First-principles data

Formula	Symmetry	Case	Method	Remark	Result	expt.
tetragonal scheelite BiVO₄	-	(001) surface plane, 5.8 Å film	GGA-PBE	doubtful: it includes the strain energy of another functional's geometry	surface energy 0.30 J/m²	-
Pd₂LiBi	P4/mmm	-	GGA-PBEsol	without LO-TO splitting	highest zone-center phonon 379 cm⁻¹	-
TaZrNb₂W₂	Pmma	-	LAK	-	density of states within about 0.4 eV of the Fermi level 0.495 states/eV per atom	-
TiSiC₂	P3m1	(11-20) surface plane, 6.5 Å film	GGA-PBE	-	mean distance to the nearest neighbour 1.873 Å; distance between the film's outermost nuclei 5.091 Å; shortest distance between two atoms 1.797 Å	-
zinc-blende GaAs	F-43m	(110) surface plane, 14.1 Å film	RPBE	-	calculated smallest direct gap 0.998 eV	bulk GaAs (F-43m): band gap 1.4 eV (300 K)
LaAl₆	P4/nbm	Ba-for-La substitution, 1 in 4	AM05	-	density of states within about 0.4 eV of the Fermi level 0.303 states/eV per atom	-
Ca₂I₃Br	C2/m	-	r2SCAN meta-GGA	-	mean distance from Br to its 3 nearest neighbours 2.946 Å; mean distance from I to its 3 nearest neighbours 3.137 Å	-
Cd₂Bi₂S₄IBr	Cm	-	r2SCAN+rVV10	-	calculated band gap 2.06 eV	-